Computed values

When Fm-3m SrF2(110) on P63/mmc AgCoO2(10-10) is calculated with r2SCAN+rVV10, the work of separation is 0.621 J/m², the shortest distance across is 2.48 Å and the interface dipole is -0.748 eV.
We ran r2SCAN+rVV10 with HSE06 band edges on tetragonal Pd4Se (100) on cubic SrF2 (110) (remark: this method failed a lab check: a barrier's change between two metals on one substrate) and found that its electron barrier is 3.76 eV and its hole barrier is 5.31 eV.
We ran a dielectric-dependent hybrid + spin-orbit coupling on the La0.5Y0.5ScO3/PbHf0.5Ti0.5O3 interface, strained to La0.5Y0.5ScO3 (001) (remark: this method failed a lab check: barrier for electrons) and found that its electron barrier from the first layer into the second is -2.09 eV.
When a cubic KCl (110)/orthorhombic BaSiN2 (010) heterostructure is calculated with r2SCAN+rVV10 with HSE06 band edges, the valence offset (film less substrate) is -4.15 eV and the conduction offset (film less substrate) is -1.69 eV.